Calculated properties

Crystal; Symmetry; Case; Method; Remark; Result
Mo2WGe3Si3; Cm, No. 8; manganese on the molybdenum site (Mn(Mo)) (next to 6 Ge and 4 Si), site fraction 1/6; r²SCAN; -; "density of states within about 0.4 eV of the Fermi energy 0.194 states/eV per atom; spin polarisation near the Fermi level 7.02 %; net spin magnetisation per cell 1.478 μ_B; highest spin moment of any atom 2.055 μ_B"
HfY2P3; P-3m1, No. 164; titanium on the yttrium site (Ti(Y)), site fraction 1/8; GGA-PBEsol; -; density of states within about 0.4 eV of the Fermi energy 0.322 states/eV per atom
ordered Hf0.25Zr0.75N; P-6m2, No. 187; neutral zirconium vacancy (V(Zr)) (site 1 of 2), supercell size: 32 atoms; LDA; -; density of states within about 0.4 eV of the Fermi energy 0.270 states/eV per atom
ZrHf2Sc2; R-3m, No. 166; neutral native hafnium interstitial (Hf(i)), supercell size: 35 atoms; r²SCAN; doubtful: a label or description may not fit the structure that was computed; density of states within about 0.4 eV of the Fermi energy 1.297 states/eV per atom
B2 CoAl; Pm-3m; Li substituting for Co, 1 in 16; GGA-PBEsol; -; density of states within about 0.4 eV of the Fermi energy 0.456 states/eV per atom
cubic zirconium(III) nitride; -; lithium on the zirconium site (Li(Zr)), 6.25% Li doping; mBEEF; -; density of states within about 0.4 eV of the Fermi energy 0.311 states/eV per atom
Bi2Pd3S2; I2_13, No. 199; neutral native palladium interstitial (Pd(i)), supercell size: 28 atoms; r²SCAN; -; density of states within about 0.4 eV of the Fermi energy 0.268 states/eV per atom
Zr6BI12; R-3, No. 148; -; r²SCAN+SOC; -; density of states within about 0.4 eV of the Fermi energy 0.169 states/eV per atom
Pt3Zr2Se10; P-3m1, No. 164; chlorine on the selenium site (Cl(Se)) (site 4 of 5), site fraction 1/30; r²SCAN+D3(BJ); -; density of states within about 0.4 eV of the Fermi energy 0.173 states/eV per atom
Hf3TiSe5Te3; P3m1; -; LDA; -; density of states within about 0.4 eV of the Fermi energy 0.300 states/eV per atom
NiRh2Sc; P4/mmm, No. 123; iridium on the rhodium site (Ir(Rh)), site fraction 1/16; LDA; -; density of states within about 0.4 eV of the Fermi energy 1.088 states/eV per atom
GaPt12Y3; P4/mmm, No. 123; -; GGA-PBEsol; -; density of states within about 0.4 eV of the Fermi energy 0.614 states/eV per atom
4H(a)-tantalum(IV) selenide; -; platinum on the tantalum site (Pt(Ta)) (site 3 of 3), 25% Pt doping; HSE06+D3(BJ); -; density of states within about 0.4 eV of the Fermi energy 0.452 states/eV per atom
HfW3N2; P4mm; neutral W vacancy (site 2 of 3), 24-atom cell; r²SCAN; -; density of states within about 0.4 eV of the Fermi energy 0.410 states/eV per atom
SnAlTi2; P4/mmm, No. 123; neutral xenon at an interstitial site (Xe(i)), supercell size: 32 atoms; r²SCAN+rVV10; -; density of states within about 0.4 eV of the Fermi energy 0.685 states/eV per atom
CuIr2Nb; I4/mmm, No. 139; iron on the copper site (Fe(Cu)), 12.5% Fe doping; GGA-PBEsol; -; "density of states within about 0.4 eV of the Fermi energy 0.645 states/eV per atom; spin polarisation near the Fermi level -3.29 %; net spin magnetisation per cell 2.815 μ_B; highest spin moment of any atom 2.486 μ_B"
In3La9C2; P-3m1, No. 164; -; WC; -; density of states within about 0.4 eV of the Fermi energy 0.891 states/eV per atom
PtTaSi; F-43m, No. 216; -; HSE; -; density of states within about 0.4 eV of the Fermi energy 0.829 states/eV per atom
PbRh8Ge5Si2; P1, No. 1; near configuration; GGA-PBEsol; -; density of states within about 0.4 eV of the Fermi energy 0.417 states/eV per atom
V2Ta Laves phase; Fd-3m, No. 227; -; HSE12s; -; density of states within about 0.4 eV of the Fermi energy 1.087 states/eV per atom
IrIn3; Cmcm; -; HSE; -; density of states within about 0.4 eV of the Fermi energy 0.307 states/eV per atom
Y3VPd12; P4/mmm; -; GGA-PBEsol; -; density of states within about 0.4 eV of the Fermi energy 0.557 states/eV per atom
Hf6C; P-31m, No. 162; neutral carbon vacancy (V(C)), supercell size: 28 atoms; GGA-PBEsol; doubtful: the average over energy may be far from the value at the Fermi level itself, and can even change the other way; density of states within about 0.4 eV of the Fermi energy 0.808 states/eV per atom
La4SbSe3; Pmmm, No. 47; chlorine on the selenium site (Cl(Se)) (site 2 of 2), site fraction 1/12; GGA-PBEsol; -; density of states within about 0.4 eV of the Fermi energy 0.590 states/eV per atom
Ga5NiSc6; Cmmm, No. 65; -; HSE; -; density of states within about 0.4 eV of the Fermi energy 0.445 states/eV per atom
La4Ge3; I-43d, No. 220; neutral lanthanum vacancy (V(La)), supercell size: 28 atoms; BLYP; doubtful; density of states within about 0.4 eV of the Fermi energy 0.740 states/eV per atom
In4N2PAs; P1, No. 1; sulfur on the nitrogen site (S(N)) (site 1 of 2), site fraction 1/8; HSE; -; density of states within about 0.4 eV of the Fermi energy 0.065 states/eV per atom
TaS2; R-3m; Nb substituting for Ta, 1 in 8; rVV10; -; density of states within about 0.4 eV of the Fermi energy 0.487 states/eV per atom
AlIn4N3P2; R3m, No. 160; -; AM05; -; density of states within about 0.4 eV of the Fermi energy 0.090 states/eV per atom
SnNi4Y2Ge3; P-4m2, No. 115; neutral native germanium interstitial (Ge(i)), supercell size: 30 atoms; vdW-DF-C09; -; density of states within about 0.4 eV of the Fermi energy 0.541 states/eV per atom
Zr2HfSe3Te3; P3m1, No. 156; neutral tellurium vacancy (V(Te)) (site 2 of 3), supercell size: 36 atoms; r²SCAN+D3(BJ); -; density of states within about 0.4 eV of the Fermi energy 0.305 states/eV per atom
In2Al2N3P; Pm; neutral N-on-P antisite, 32-atom cell; HISS; -; density of states within about 0.4 eV of the Fermi energy 0.003 states/eV per atom